compound	space group	method	remark	net spin moment [μ_B/atom]
hexagonal HgNaPb4Pd3	P6/mmm, #191	r2SCAN meta-GGA	-	0.0
Ca2YN2	R-3m	r2SCAN+rVV10	-	0.0
trigonal AcGaN2	P3121, #152	r2SCAN meta-GGA	-	0.0
cubic AuTiTl	F-43m, #216	r2SCAN meta-GGA	-	0.0
hexagonal KS2Ta	P63/mmc, #194	r2SCAN meta-GGA	-	0.0
trigonal AlLaN2	P3121, #152	r2SCAN meta-GGA	-	0.0
tetragonal HfN2Sc	P4/mmm, #123	r2SCAN meta-GGA	-	0.0
rhombohedral BaO12Pb8Rb6	R3, #146	r2SCAN meta-GGA	-	0.0
orthorhombic N2PSm	Pmmn, #59	r2SCAN meta-GGA	4f moments left out	0.0
trigonal CTaV	P3m1, #156	r2SCAN meta-GGA	-	0.0
tetragonal AlCu3	I4/mmm, #139	r2SCAN meta-GGA	-	0.0
monoclinic LaNbO4	P21, #4	r2SCAN meta-GGA	-	0.0
double perovskite Ba2MgO6W	Fm-3m, #225	r2SCAN meta-GGA	-	0.0
orthorhombic C4FeSc3	Immm, #71	r2SCAN meta-GGA	-	0.0
Sr3Ca2ZrIr	P4/nmm	DFT (PBEsol)	-	0.0
CaOsB2	Pnma	r2SCAN meta-GGA	-	0.0
chalcopyrite As2CdSi	-	HSE06 hybrid DFT	-	0.0
tetragonal Hf5N4	I4/m, #87	r2SCAN meta-GGA	-	0.0
orthorhombic MnN2Si	Pmc21, #26	r2SCAN meta-GGA	-	0.0
SiC3	Pnnm	r2SCAN+rVV10	-	0.0
cubic Pb2PoTe	Fd-3m, #227	r2SCAN+rVV10	-	0.0
orthorhombic BiFeO6W	Pna21, #33	r2SCAN+U	-	0.0
tetragonal O4PtSn	I41md, #109	r2SCAN meta-GGA	-	0.0
CuSbTe2	P3m1	HSEsol	-	0.0
trigonal Nb5Ti	P-3m1, #164	r2SCAN+rVV10	-	0.1
orthorhombic Ca2CuY	Cmcm, #63	r2SCAN meta-GGA	-	0.0
O3-NiO2	-	r2SCAN meta-GGA	-	0.0
trigonal AgP2S6Y	P-31c, #163	HSE06+D3	-	0.0
Li6CaPb2Bi	Immm	r2SCAN meta-GGA	-	0.0
cubic Ir2Se4Zn	Fd-3m, #227	r2SCAN meta-GGA	-	0.0
tetragonal SnTe3	P4/mmm, #123	r2SCAN+rVV10	-	0.0
monoclinic Al28Fe8Os8Si3	P2, #3	r2SCAN meta-GGA	-	0.0